At the DFT-HSE06 level, ZrO2:Be (6.25 cat%) in the monoclinic P21/c phase with compensating V_O on 3.12% of sites (cell and ions relaxed to zero stress, single Zr30Be2O62 SQS cell) (remark: not checked against measurements) shows an average ion-clamped dielectric constant ε_∞ of 4.34.
At the DFT-HSE06 level, the tetragonal P42/nmc phase of Hf0.5Zr0.5O2 with Y (12.5% of cation sites) and Ti (6.25% of cation sites), charge-balanced by vacancies on 3.12% of the O sublattice (cell and ions relaxed to zero stress, single Hf13Zr13Y4Ti2O62 SQS cell) (remark: not checked against measurements; the tetragonal cell is distorted, and is tetragonal only on average) shows an average ion-clamped dielectric constant ε_∞ of 4.46.
According to DFT (LDA), monoclinic (P21/c) ZrO2 with La on 3.12% of the cation sites, Gd on 3.12% of the cation sites and compensating vacancies on 1.56% of the O sites (stress-free, one quasi-random Zr30LaGdO63 cell) (remark: not checked against measurements) has an average ion-clamped dielectric constant ε_∞ of 5.25.
At the DFT-HSE06 level, monoclinic ZrO2, space group P21/c, with Sc on 6.25% and Nb on 6.25% of cation sites (cell and ions relaxed to zero stress, single Zr28Sc2Nb2O64 SQS cell) (remark: not checked against measurements) shows an average ion-clamped dielectric constant ε_∞ of 4.57.
At the DFT (LDA) level, monoclinic (P21/c) HfO2 with Y on 3.12% and Gd on 3.12% of cation sites and compensating vacancies on 1.56% of O sites (cell and ions relaxed to zero stress, single Hf30YGdO63 SQS cell) (remark: not checked against measurements) shows an average ion-clamped dielectric constant ε_∞ of 4.92.
At the r²SCAN+rVV10 level, polar orthorhombic (Pca21) Hf0.25Zr0.75O2 with Sr on 3.12% of the cation sites and compensating vacancies on 1.56% of the O sites (stress-free, one quasi-random Zr24Hf7SrO63 cell) (remark: not checked against measurements) shows an average ion-clamped dielectric constant ε_∞ of 4.92.
According to r²SCAN+rVV10, P21/c Hf0.5Zr0.5O2 with 6.25% of the cations replaced by C (cell and ions relaxed to zero stress, single Hf15Zr15C2O64 SQS cell) (remark: not checked against measurements) has an average ion-clamped dielectric constant ε_∞ of 4.56.
According to DFT (LDA), t-phase ZrO2 (P42/nmc) with 6.25% Li (cation-site basis) and 4.69% compensating O vacancies (O-site basis) (cell and ions relaxed to zero stress, single Zr30Li2O61 SQS cell) (remark: not checked against measurements; the tetragonal cell is distorted, and is tetragonal only on average) has an average ion-clamped dielectric constant ε_∞ of 5.31.
At the DFT-r2SCAN level, tetragonal Hf0.5Zr0.5O2:Ge (P42/nmc, Ge at 3.12% of cations) (cell and ions relaxed to zero stress, single Zr16Hf15GeO64 SQS cell) (remark: not checked against measurements) shows an average ion-clamped dielectric constant ε_∞ of 4.89.
According to DFT-HSE06, monoclinic (P21/c) ZrO2 with La on 12.5% of the cation sites and compensating vacancies on 3.12% of the O sites, with the dopants clustered on neighbouring sites (fully relaxed Zr28La4O62 supercell) (remark: not checked against measurements; a more distorted form of the stress-free monoclinic phase is lower) has an average ion-clamped dielectric constant ε_∞ of 4.41.
According to DFT-HSE06, P21/c Hf0.5Zr0.5O2 with 12.5% of the cations replaced by Te (cell and ions relaxed to zero stress, single Hf14Zr14Te4O64 SQS cell) (remark: not checked against measurements) has an average ion-clamped dielectric constant ε_∞ of 4.59.
According to DFT (LDA), 12.5 cat% Y-doped t-ZrO2 (P42/nmc) with charge-compensating vacancies on 3.12% of the oxygen sites and dopants filling, one after another, neighboring cation layers normal to the polar-phase b axis (fully relaxed Zr28Y4O62 supercell) (remark: the tetragonal cell is distorted, and is tetragonal only on average) has an average ion-clamped dielectric constant ε_∞ of 5.37.
According to DFT-r2SCAN, polar orthorhombic (Pca21) HfO2 with Ca on 9.38% of the cation sites and compensating vacancies on 4.69% of the O sites (cell and ions relaxed to zero stress, single Hf29Ca3O61 SQS cell) (remark: not checked against measurements; the polar phase is strongly distorted; a more distorted form of the stress-free polar phase is lower) has an average ion-clamped dielectric constant ε_∞ of 4.52.
According to DFT-r2SCAN, monoclinic (P21/c) Hf0.5Zr0.5O2 with Y on 3.12% and Ga on 3.12% of cation sites and compensating vacancies on 1.56% of O sites (cell and ions relaxed to zero stress, single Hf15Zr15YGaO63 SQS cell) (remark: not checked against measurements) has an average ion-clamped dielectric constant ε_∞ of 4.63.
At the DFT (LDA) level, t-phase Hf0.5Zr0.5O2 (P42/nmc) with 6.25% Al (cation-site basis) and 1.56% compensating O vacancies (O-site basis) (lattice-matched to the polar phase's (111) plane under -1% biaxial strain, own minimum-energy orientation, cation disorder from a single Hf15Zr15Al2O63 SQS) (remark: not checked against measurements; the tetragonal cell is distorted, and is tetragonal only on average) shows an average ion-clamped dielectric constant ε_∞ of 5.23.
According to DFT (LDA), t-phase (P42/nmc) Hf0.5Zr0.5O2 with an uncompensated O-vacancy concentration of 3.12% of O sites (lattice-matched to the polar phase's (111) plane under +2% biaxial strain, own minimum-energy orientation, cation disorder from a single Hf16Zr16O62 SQS) (remark: not checked against measurements; the tetragonal cell is distorted, and is tetragonal only on average) has an average ion-clamped dielectric constant ε_∞ of 5.88.
At the DFT (LDA) level, cation–anion codoped Pca2₁ Hf0.5Zr0.5O2 (Al on 3.12% of cation sites, F on 1.56% of anion sites) (cell and ions relaxed to zero stress, single Zr16Hf15AlO63F SQS cell) (remark: not checked against measurements) shows an average ion-clamped dielectric constant ε_∞ of 5.25.
At the DFT (LDA) level, monoclinic (P21/c) Hf0.5Zr0.5O2 with Sc on 3.12% of the cation sites and Ta on 3.12% of the cation sites (stress-free, one quasi-random Hf15Zr15ScTaO64 cell) (remark: not checked against measurements) shows an average ion-clamped dielectric constant ε_∞ of 5.17.
At the DFT-HSE06 level, monoclinic ZrO2, space group P21/c, with In on 12.5% and Nb on 12.5% of cation sites (cell and ions relaxed to zero stress, single Zr24In4Nb4O64 SQS cell) (remark: not checked against measurements) shows an average ion-clamped dielectric constant ε_∞ of 4.60.
At the DFT (LDA) level, Pca2_1 ZrO2:(Y,Ga) with 3.12% Y and 3.12% Ga on the cation sublattice and 1.56% charge-compensating V_O on the O sublattice (cell and ions relaxed to zero stress, single Zr30YGaO63 SQS cell) (remark: not checked against measurements) shows an average ion-clamped dielectric constant ε_∞ of 5.41.
At the DFT-PBEsol level, t-phase ZrO2 (space group P42/nmc) (0% biaxial strain relative to the polar phase's (001) plane, lowest-energy orientation for this phase) (remark: not checked against measurements) shows an average ion-clamped dielectric constant ε_∞ of 5.55.
According to DFT (LDA), tetragonal (P42/nmc) ZrO2 with La on 6.25% of the cation sites and Nb on 6.25% of the cation sites (stress-free, one quasi-random Zr28La2Nb2O64 cell) (remark: not checked against measurements) has an average ion-clamped dielectric constant ε_∞ of 5.63.
At the DFT (LDA) level, monoclinic (P21/c) ZrO2 with La on 3.12% of the cation sites, Al on 3.12% of the cation sites and compensating vacancies on 1.56% of the O sites (stress-free, one quasi-random Zr30LaAlO63 cell) (remark: not checked against measurements) shows an average ion-clamped dielectric constant ε_∞ of 5.23.
According to DFT-r2SCAN, monoclinic Hf0.5Zr0.5O2, space group P21/c, with In on 12.5% and Ta on 12.5% of cation sites (cell and ions relaxed to zero stress, single Hf12Zr12In4Ta4O64 SQS cell) (remark: not checked against measurements) has an average ion-clamped dielectric constant ε_∞ of 4.76.
At the DFT (LDA) level, Ta-doped t-ZrO2 (P42/nmc) with 12.5% of cation sites substituted and 3.12% of cation sites vacant for charge compensation (cell and ions relaxed to zero stress, single Zr27Ta4O64 SQS cell) (remark: not checked against measurements; the tetragonal cell is distorted, and is tetragonal only on average) shows an average ion-clamped dielectric constant ε_∞ of 5.61.
According to r²SCAN+rVV10, t-phase ZrO2 (P42/nmc) with 3.12% Mn (cation-site basis) and 1.56% compensating O vacancies (O-site basis) (cell and ions relaxed to zero stress, single Zr31MnO63 SQS cell) (remark: not checked against measurements) has an average ion-clamped dielectric constant ε_∞ of 5.09.
At the r²SCAN+rVV10 level, ZrO2:Zn (9.38 cat%) in the monoclinic P21/c phase with compensating V_O on 4.69% of sites (cell and ions relaxed to zero stress, single Zr29Zn3O61 SQS cell) (remark: not checked against measurements) shows an average ion-clamped dielectric constant ε_∞ of 4.74.
At the DFT (LDA) level, monoclinic (P21/c) HfO2 with Al on 6.25% and Sc on 6.25% of cation sites and compensating vacancies on 3.12% of O sites (cell and ions relaxed to zero stress, single Hf28Al2Sc2O62 SQS cell) (remark: not checked against measurements) shows an average ion-clamped dielectric constant ε_∞ of 4.84.
At the DFT (LDA) level, cation–anion codoped Pca2₁ ZrO2 (Y on 3.12% of cation sites, F on 1.56% of anion sites) (cell and ions relaxed to zero stress, single Zr31YO63F SQS cell) (remark: not checked against measurements) shows an average ion-clamped dielectric constant ε_∞ of 5.43.
At the DFT-r2SCAN level, polar orthorhombic (Pca21) Hf0.5Zr0.5O2 with Ho on 6.25% of the cation sites and compensating vacancies on 1.56% of the O sites (cell and ions relaxed to zero stress, single Hf15Zr15Ho2O63 SQS cell) (remark: not checked against measurements) shows an average ion-clamped dielectric constant ε_∞ of 4.80.
At the DFT (LDA) level, tetragonal Hf0.5Zr0.5O2:Ti (P42/nmc, Ti at 6.25% of cations) (lattice-matched to the polar phase's (111) plane under -1% biaxial strain, own minimum-energy orientation, cation disorder from a single Hf15Zr15Ti2O64 SQS) (remark: not checked against measurements; the tetragonal cell is distorted, and is tetragonal only on average) shows an average ion-clamped dielectric constant ε_∞ of 5.43.
At the r²SCAN+rVV10 level, monoclinic (P21/c) ZrO2 with La on 12.5% of the cation sites, Si on 6.25% of the cation sites and compensating vacancies on 3.12% of the O sites (stress-free, one quasi-random Zr26La4Si2O62 cell) (remark: not checked against measurements) shows an average ion-clamped dielectric constant ε_∞ of 4.64.